First-principles data

crystal	symmetry	experimental value	functional	remark	enthalpy of formation [eV per atom]
NaYW2O8	I-4	-	HSE	-	-2.55
K2SeS	P63mc	-	PET-OMAD-S (machine-learned potential)	-	-0.93
Ti2S3	R-3m	-	optB86b-vdW	-	-1.50
ordered ZnS0.75Te0.25	P3m1	-	r²SCAN	-	-0.83
AlSc2Y2N5	R-3m	-	HSE	-	-1.70
NaK2IBr2	Immm	-	r²SCAN	-	-1.90
Ir5Pt3	P4/mmm	-	DFT-LDA	doubtful: it includes the strain energy of another functional's geometry	0.07
GaZn4Ge	Pmmm	-	r²SCAN	-	0.16
Hf2BSe	P63/mmc	-	SCAN+rVV10	doubtful: it includes the strain energy of another functional's geometry	-1.14
GaAu2Sc	Fm-3m	-	PET-OMAD-S (machine-learned potential)	-	-0.64
Ga2CoY	Cmcm	-	DFT-LDA	doubtful: it includes the strain energy of another functional's geometry	-0.61
Ag2Pd2AuSn	P1	-	HSE	-	-0.29
SnCaSrO4	Pmc21	-	PBEsol+D3	-	-2.68
Se5S3	P1	-	rVV10	-	0.02
ordered Pb2AsCl0.5Br0.5	P2/m	-	vdW-DF3-opt1	-	-0.52
SrNiSnN	P4/nmm	-	r²SCAN+rVV10	-	-0.50
ordered GaP0.125As0.875	R3m	-	r²SCAN	-	-0.46
Ga2IrBa	R-3m	-	GGA-PBEsol	-	-0.49
SrO2	C2/c	SrO2 (I4/mmm): formation enthalpy = -153.6 kcal/mol (298 K)	HSE	-	-1.93
AgRbO2	Cmcm	-	MACE-MPA-0 (machine-learned potential)	-	-0.80
ordered Zn0.2Hg0.8Se	I-4	-	MACE-MPA-0 (machine-learned potential)	-	-0.31
RhNaRb2Br6	P-3m1	-	r²SCAN+D3(BJ)	-	-1.57
ordered ReSTe0.5Se0.5	Imm2	-	MACE-MPA-0 (machine-learned potential)	-	-0.45
Al2Ga4InSb7	R3m	-	DFT-LDA	doubtful: it includes the strain energy of another functional's geometry	-0.14
Ni6NbGe	P-6m2	-	r²SCAN	-	-0.18
Al2ZnMo	I-4m2	-	optPBE-vdW	-	-0.24
Ag3CrTe4	P-43m	-	BLYP	doubtful: it includes the strain energy of another functional's geometry	-0.09
Ti3Fe	Immm	-	r²SCAN	-	-0.08
CdZn2Pd6V3	Cmmm	-	HSE	-	-0.40
PtLa2Se	R-3m	-	GGA-PBEsol	-	-1.48
CoPdNi2N	P4/mmm	-	MS0	not the ground state; doubtful: it includes the strain energy of another functional's geometry	0.01
Cu4SnIn	F-43m	-	HSE	-	-0.03